Calculated properties

phonons alone in r²SCAN, at 300 K predicts that InOsSc2 in P4/mmm has a r2SCAN electron mean free path at room temperature of 14.0 nm.
phonons alone in r²SCAN, at 300 K gives Al2NiMg in Cmcm a r2SCAN electron mean free path at room temperature of 15.5 nm.